Task: estimate the DFT (r2SCAN) result for Pt₄Sb (No. 74).
Answer: 5d-projected local density of states at the Fermi level per eV per platinum atom 0.48, 5s-projected local density of states at the Fermi level per eV per antimony atom 0.053 and 5p-projected local density of states at the Fermi level per eV per antimony atom 0.21

Task: estimate the DFT (r2SCAN) result for HfZr4Rh (C2/m).
Answer: 5d-projected local density of states at the Fermi level per eV per hafnium atom 0.65, 4d-projected local density of states at the Fermi level per eV per zirconium atom 0.83 and 4d-projected local density of states at the Fermi level per eV per rhodium atom 0.32

Task: estimate the DFT (r2SCAN) result for Pr₁₂Pt₇In (No. 140).
Answer: 5d-projected local density of states at the Fermi level per eV per praseodymium atom 0.91, 5d-projected local density of states at the Fermi level per eV per platinum atom 0.12, 5s-projected local density of states at the Fermi level per eV per indium atom 0.025 and 5p-projected local density of states at the Fermi level per eV per indium atom 0.52

Q: What does DFT (r2SCAN) give for TiVW4 (C2/m)?
A: The 3d-projected local density of states at the Fermi level per eV per titanium atom is 1.17, the 3d-projected local density of states at the Fermi level per eV per vanadium atom is 1.22 and the 5d-projected local density of states at the Fermi level per eV per tungsten atom is 0.44.

Q: What does DFT (r2SCAN) give for Ni15GaSb4 (P4/mmm)?
A: The 3d-projected local density of states at the Fermi level per eV per nickel atom is 0.69, the 4s-projected local density of states at the Fermi level per eV per gallium atom is 0.018, the 4p-projected local density of states at the Fermi level per eV per gallium atom is 0.11, the 5s-projected local density of states at the Fermi level per eV per antimony atom is 0.019 and the 5p-projected local density of states at the Fermi level per eV per antimony atom is 0.46.

Q: What does DFT (r2SCAN) give for La₂Ni₅Ga₃ (No. 72)?
A: The 5d-projected local density of states at the Fermi level per eV per lanthanum atom is 0.63, the 4f-projected local density of states at the Fermi level per eV per lanthanum atom is 0.073, the 3d-projected local density of states at the Fermi level per eV per nickel atom is 0.63, the 4s-projected local density of states at the Fermi level per eV per gallium atom is 0.062 and the 4p-projected local density of states at the Fermi level per eV per gallium atom is 0.47.

Task: estimate the DFT (r2SCAN) result for Yb₃Ge₈ (No. 2).
Answer: 5d-projected local density of states at the Fermi level per eV per ytterbium atom 0.30, 4f-projected local density of states at the Fermi level per eV per ytterbium atom 1.38, 4s-projected local density of states at the Fermi level per eV per germanium atom 0.024 and 4p-projected local density of states at the Fermi level per eV per germanium atom 0.22

Task: estimate the r²SCAN+rVV10 result for Ba₂In₂Bi₅ (No. 123).
Answer: 5d-projected local density of states at the Fermi level per eV per barium atom 0.35, 5s-projected local density of states at the Fermi level per eV per indium atom 0.036, 5p-projected local density of states at the Fermi level per eV per indium atom 0.40, 6s-projected local density of states at the Fermi level per eV per bismuth atom 0.055 and 6p-projected local density of states at the Fermi level per eV per bismuth atom 0.63

Q: What does DFT (r2SCAN) give for TiPd₄Cu₅ (No. 2)?
A: The 3d-projected local density of states at the Fermi level per eV per titanium atom is 1.22, the 4d-projected local density of states at the Fermi level per eV per palladium atom is 0.19 and the 3d-projected local density of states at the Fermi level per eV per copper atom is 0.13.

Q: What does DFT (r2SCAN) give for Tb₃Al (No. 221)?
A: The 5d-projected local density of states at the Fermi level per eV per terbium atom is 1.12 and the 3p-projected local density of states at the Fermi level per eV per aluminum atom is 0.21.

Q: What does r²SCAN+rVV10 give for Cu₆NbWTe₈ (No. 115)?
A: The 3d-projected local density of states at the Fermi level per eV per copper atom is 0.083, the 4d-projected local density of states at the Fermi level per eV per niobium atom is 0.69, the 5d-projected local density of states at the Fermi level per eV per tungsten atom is 1.76, the 5s-projected local density of states at the Fermi level per eV per tellurium atom is 0.009 and the 5p-projected local density of states at the Fermi level per eV per tellurium atom is 0.21.

Task: estimate the r²SCAN+rVV10 result for La₅Sn₂NTe (No. 123).
Answer: 5p-projected local density of states at the Fermi level per eV per tellurium atom 0.034

Q: What does DFT (r2SCAN) give for HfZrAs (No. 189)?
A: The 5d-projected local density of states at the Fermi level per eV per hafnium atom is 0.69, the 4d-projected local density of states at the Fermi level per eV per zirconium atom is 0.51, the 4s-projected local density of states at the Fermi level per eV per arsenic atom is 0.010 and the 4p-projected local density of states at the Fermi level per eV per arsenic atom is 0.087.

Q: What does DFT (r2SCAN) give for ScRuCuGa (No. 216)?
A: The 3d-projected local density of states at the Fermi level per eV per scandium atom is 0.55, the 4d-projected local density of states at the Fermi level per eV per ruthenium atom is 0.74, the 3d-projected local density of states at the Fermi level per eV per copper atom is 0.15, the 4s-projected local density of states at the Fermi level per eV per gallium atom is 0.046 and the 4p-projected local density of states at the Fermi level per eV per gallium atom is 0.40.

Task: estimate the DFT (r2SCAN) result for Y₂Ir₃PdGa₄ (No. 115).
Answer: 4d-projected local density of states at the Fermi level per eV per yttrium atom 0.59, 5d-projected local density of states at the Fermi level per eV per iridium atom 0.44, 4d-projected local density of states at the Fermi level per eV per palladium atom 0.13, 4s-projected local density of states at the Fermi level per eV per gallium atom 0.053 and 4p-projected local density of states at the Fermi level per eV per gallium atom 0.36

Task: estimate the DFT (r2SCAN) result for VRhPdAu (No. 99).
Answer: 3d-projected local density of states at the Fermi level per eV per vanadium atom 1.10, 4d-projected local density of states at the Fermi level per eV per rhodium atom 0.58, 4d-projected local density of states at the Fermi level per eV per palladium atom 0.30 and 5d-projected local density of states at the Fermi level per eV per gold atom 0.17

Q: What does DFT (r2SCAN) give for Y₃InN₂ (No. 194)?
A: The 4d-projected local density of states at the Fermi level per eV per yttrium atom is 0.48, the 5s-projected local density of states at the Fermi level per eV per indium atom is 0.043, the 5p-projected local density of states at the Fermi level per eV per indium atom is 0.34 and the 2p-projected local density of states at the Fermi level per eV per nitrogen atom is 0.030.

Task: estimate the DFT (r2SCAN) result for YZrAu₄Zn₂ (No. 123).
Answer: 4d-projected local density of states at the Fermi level per eV per yttrium atom 0.89, 4d-projected local density of states at the Fermi level per eV per zirconium atom 1.29, 5d-projected local density of states at the Fermi level per eV per gold atom 0.10 and 3d-projected local density of states at the Fermi level per eV per zinc atom 0.006

Task: estimate the DFT (r2SCAN) result for Sc5IrPt4 (P4/mmm).
Answer: 3d-projected local density of states at the Fermi level per eV per scandium atom 0.41, 5d-projected local density of states at the Fermi level per eV per iridium atom 0.42 and 5d-projected local density of states at the Fermi level per eV per platinum atom 0.23

Q: What does DFT (r2SCAN) give for LaPd5As2 (Immm)?
A: The 5d-projected local density of states at the Fermi level per eV per lanthanum atom is 0.50, the 4f-projected local density of states at the Fermi level per eV per lanthanum atom is 0.091, the 4d-projected local density of states at the Fermi level per eV per palladium atom is 0.43, the 4s-projected local density of states at the Fermi level per eV per arsenic atom is 0.037 and the 4p-projected local density of states at the Fermi level per eV per arsenic atom is 0.56.

Q: What does DFT (r2SCAN) give for Ti4Nb5In2 (C2/m)?
A: The 3d-projected local density of states at the Fermi level per eV per titanium atom is 1.03, the 4d-projected local density of states at the Fermi level per eV per niobium atom is 0.76, the 5s-projected local density of states at the Fermi level per eV per indium atom is 0.024 and the 5p-projected local density of states at the Fermi level per eV per indium atom is 0.36.

Task: estimate the DFT (r2SCAN) result for CrAg₈ (No. 139).
Answer: 3d-projected local density of states at the Fermi level per eV per chromium atom 0.24 and 4d-projected local density of states at the Fermi level per eV per silver atom 0.036

Task: estimate the DFT (r2SCAN) result for Y₄Rh₃Ir (No. 123).
Answer: 4d-projected local density of states at the Fermi level per eV per yttrium atom 0.21, 4d-projected local density of states at the Fermi level per eV per rhodium atom 0.39 and 5d-projected local density of states at the Fermi level per eV per iridium atom 0.31

Task: estimate the DFT (r2SCAN) result for Sr3Pd3Al8 (Immm).
Answer: 4d-projected local density of states at the Fermi level per eV per strontium atom 0.32, 4d-projected local density of states at the Fermi level per eV per palladium atom 0.11 and 3p-projected local density of states at the Fermi level per eV per aluminum atom 0.27